Calculated properties

* intermediate in the aqueous cleavage of the Ge-Ge bond of Ge(GeH3)3-GeH3 (a cluster model of germanium) by OH⁻, 3 further explicit waters, etchant at 1 mol/L, direct path with no adduct; at this point: with the bond broken and a new group on the center: B3LYP-D4/C-PCM Ge-Ge distance (bond to the leaving group) 4.152 Å, Ge-O distance (new bond) 1.857 Å, angle between the new bond and the bond to the leaving group 52 degrees
* diamond(100) slab with F surface coverage of 4.0 atoms per square nanometre, built from the bare (2×1) surface with symmetric dimers, removal of one surface atom as CF2(g), 1.01 nm^2 surface supercell: HSE06//r2SCAN+rVV10 (remark: not checked against measurements; an upper bound; r2SCAN+rVV10's magnetism here may be an artefact) removal energy (at the easiest site found, with any ligands taken from the surface) 8.44 eV
* Ru(C$_{2}$H$_{5}$)* dissociation to Ru(CH$_{3}$CH)* + H* at the (10-11) surface of ruthenium: harmonic transition-state theory on optB88-vdW//rev-vdW-DF2 (remark: the same calculation in rev-vdW-DF2 missed its lab check on barriers) log10 of the forward rate constant in s⁻¹ (200 °C) 5.5, log10 of the forward rate constant in s⁻¹ (300 °C) 6.6, log10 of the forward rate constant in s⁻¹ (400 °C) 7.4, log10 of the backward rate constant in s⁻¹ (300 °C, per site at unit coverages) 6.5
* a-Si$_{3}$N$_{4}$ with 4.3 NH$_{2}$/nm² and 4.3 NH/nm², inhibitor layer of trimethoxy(phenyl)silane (bound by SiPh(OMe)3 + H* → SiC8H11O2* + CH4O), simulation cell cross-section 1.16 nm²: r2SCAN+rVV10 (remark: this method missed its lab check on layers' densities and losses; one patch of a glass that a learned potential made; the slab has a lower form; this layer may not form) reaction energy per added molecule (from 0 to 0.9 per nm²) -0.44 eV, reaction energy per added molecule (from 0.9 to 1.7 per nm²) -0.34 eV, reaction energy per added molecule (from 1.7 to 2.6 per nm²) 0.46 eV
* gas-phase dissociative electron attachment e⁻ + RhCp(CO)(OH2) → Rh(CO)(OH2)⁻ + Cp: B2GP-PLYP-D3(BJ)//ωB97X-D3(BJ) (remark: not checked against measurements) thermochemical threshold energy at 0 K 1.58 eV
* α-AlF$_{3}$ (01-12) surface with one additional AlF$_{3}$ unit on it, ligand transfer F* + HCl → Cl* + HF, which hands Cl to the added Al atom (originally bonded to 5 F), 1.92 nm^2 surface supercell: transition-state theory on RPBE//r2SCAN+rVV10 (remark: r2SCAN+rVV10 missed its lab check on barriers; a higher saddle may lie on the way; the barrier may be largely the molecule's release from another site) log10 of the rate of crossing the barrier in s⁻¹ (from the gas at 1 Torr, per free site, 150 °C) -7.4, log10 of the rate of crossing the barrier in s⁻¹ (from the gas at 1 Torr, per free site, 250 °C) -5.5, log10 of the rate of crossing the barrier in s⁻¹ (from the gas at 1 Torr, per free site, 350 °C) -4.2, log10 of the rate constant of crossing the barrier in s⁻¹ (from the adsorbed state, 150 °C) -0.3, log10 of the rate constant of crossing the barrier in s⁻¹ (from the adsorbed state, 250 °C) 2.3, log10 of the rate constant of crossing the barrier in s⁻¹ (from the adsorbed state, 350 °C) 4.2
* cubic Al$_{3}$Sc (scandium trialuminide) (Pm-3m), free-standing [100] nanowire (d = 0.8 nm), wire stoichiometry Al$_{9}$Sc$_{3}$, 12 atoms in the 1D unit cell, temperature 300 K, axial current flow: RPBE on rescaled r2SCAN geometries (remark: not checked against measurements) ballistic conductance (Fermi level shifted by -0.2 eV) 2.00 G₀, ballistic conductance (Fermi level shifted by -0.1 eV) 3.04 G₀, ballistic conductance (Fermi level shifted by +0.1 eV) 4.33 G₀, ballistic conductance (Fermi level shifted by +0.2 eV) 3.58 G₀
* alpha-cristobalite SiO$_{2}$ (101) surface, single silanol coverage 4.9 /nm², reaction O-HfCl3* + O → O-HfOCl2* + Cl (ligand's substitution by a radical; following O-H* + HfCl4 → O-HfCl3* + HCl; the grafted Hf is bonded to one O and one OH of the surface), periodic surface cell, 1.63 nm²: HSE06-D3(BJ)//r2SCAN+rVV10 (remark: not checked against measurements) reaction energy (from the separated reactants to the separated products) 0.30 eV
* TiSi2 (Fddd), dissolved Au, rich limits set by the pure elements or spontaneous vacancies, ignoring other compounds: PBEsol on r2SCAN geometries (remark: the same calculation in r2SCAN missed its lab check) equilibrium activation energy of diffusion by Si vacancies, from its most stable site (Ti-rich) 2.36 eV, equilibrium activation energy of diffusion by Si vacancies, from its most stable site (Si-rich) 4.26 eV
* alpha-aluminium oxide (R-3c), interstitial chromium atom (Cr$_{\mathrm{i}}$): DD-RSH-CAM (remark: a lower state may be missing; less sure for a partly filled d or f shell; the host's gap may be too wide; this method missed its lab check) transition level above valence band (+2/+1) 7.44 eV, transition level below conduction band (+2/+1) 2.54 eV, transition level above valence band (+1/0) 8.93 eV, transition level below conduction band (+1/0) 1.05 eV
* bare m-HfO$_{2}$(-111) surface, C atom (bonded to H and 2 C) of intact adsorbed hexafluoroacetylacetone (enol), coverage 0.76 × 10¹⁴ cm⁻²: HSE06 ΔSCF on r2SCAN+rVV10 geometries (remark: its lab check passed, but had no case like this; at best metastable, as a reacted form is lower) core-level C 1s binding energy (from the vacuum level of the adsorbate-free surface, calibrated to one measured line) 289.77 eV
* gaseous BMe3(PH3)⁻, doublet, in loosely held pieces, anion of: trimethyl(phosphine)boron: ωB97X-D3(BJ) (remark: the ion is at best metastable) Hirshfeld charge on the B atom -0.02 e, Hirshfeld spin population on the B atom 0.15